Calculated properties

compound & space group & method & result \\
\hline
SrGaGe2 & P-3m1 & DFT (r2SCAN) & DOS(E_F) 0.13 per eV per atom \\
Ti2Ir2Au & P4/mbm & DFT (r2SCAN) & interband imaginary permittivity ε″ at 3 eV 20; interband imaginary permittivity ε″ at 5 eV 13 \\
ScZrAl2 & Pmmm & DFT (r2SCAN) & plasma frequency ω_p 3.58 eV; Fermi velocity v_F (rms) 3.77 ×10⁵ m/s; product of electrical resistivity ρ and carrier mean free path λ 15.7 ×10⁻¹⁶ Ω m²; ħω_p,min 3.50 eV; ω_p,max 3.63 eV; electrical resistivity times electron mean free path (ρ·λ) for transport along the best axis 14.8 ×10⁻¹⁶ Ω m² \\
YNi5Sb3 & Cmcm & DFT (r2SCAN) & DOS(E_F) 0.57 per eV per atom \\
Al2TeS4 & I4/m & DFT (r2SCAN) & number of electrons in occupied 3p states per Al atom 1.6; number of electrons in occupied 5s states per Te atom 2.0; band center ε_5s − E_VBM of occupied Te states -10.08 eV; number of electrons in occupied 5p states per Te atom 3.6; band center ε_5p − E_VBM of occupied Te states -2.37 eV; number of electrons in occupied 3p states per S atom 4.7 \\
RuI2Cl2 & Cmmm & r2SCAN+rVV10 & magnitude of the Ru spin magnetic moment with spin-orbit coupling 0.60 μB; net spin moment with SOC 0.78 μB per formula unit \\
Zn5Al & Cmmm & DFT (r2SCAN) & interband imaginary permittivity ε″ at 3 eV 14; interband imaginary permittivity ε″ at 5 eV 1.6 \\
NiIn(BO3)2 & P-1 & r2SCAN+U & average electron effective mass 2.20 m₀ \\